bare a-Al₂O₃ surface, surface O atom (bonded to 2 Al, and to W of the adsorbate; 0.1 Å below the adsorbate-free surface's top heavy atom) beside reacted WF6 (split into F5W (on Al and O) and F (on Al)), coverage 0.90 per nm² by r²SCAN ΔSCF on r²SCAN+rVV10 geometries (remark: its lab check passed, but had no case like this; one small patch, and a learned potential made the glass; other products may be lower) → core-level O 1s binding energy (from the vacuum level of the adsorbate-free surface, calibrated to one measured line) 538.01 eV, core-level O 1s binding-energy shift (relative to the substrate's own line) 1.14 eV, initial-state part of the O 1s shift (relative to the substrate's own line) 1.66 eV, final-state (screening) part of the O 1s shift (relative to the substrate's own line) -0.52 eV
HfO₂(001) (monoclinic, aminated, 3.8 bridging NH₂ + 3.8 bridging OH per nm²), O atom (bonded to O, and to N of the surface) of intact adsorbed O3, coverage 0.95 per nm² by r²SCAN ΔSCF on r²SCAN+rVV10 geometries (remark: its lab check passed, but had no case like this; the surface is metastable, as it has a lower form; at best metastable, as a reacted form is lower; a bond of the surface opens; less sure, as electrons probably drifted into a level that the hole pulls down) → core-level O 1s binding energy (from the vacuum level of the adsorbate-free surface, calibrated to one measured line) 538.50 eV, core-level O 1s binding-energy shift (relative to the substrate's own line) 3.79 eV, final-state (screening) part of the O 1s shift (relative to the substrate's own line) 0.70 eV
(0001)-oriented crystalline SiO₂ (α-quartz) with 9.7 geminal surface hydroxyls per nm², surface O atom (bonded to H and Si, and to Ga of the adsorbate; donating an H bond to O; 0.1 Å below the adsorbate-free surface's top heavy atom) beside intact adsorbed GaCl3, coverage 0.70 per nm² by r²SCAN ΔSCF on r²SCAN+rVV10 geometries (remark: its lab check passed, but had no case like this) → core-level O 1s binding energy (from the vacuum level of the adsorbate-free surface, calibrated to one measured line) 538.98 eV, core-level O 1s binding-energy shift (relative to the substrate's own line) 0.98 eV, initial-state part of the O 1s shift (relative to the substrate's own line) 1.06 eV, final-state (screening) part of the O 1s shift (relative to the substrate's own line) -0.08 eV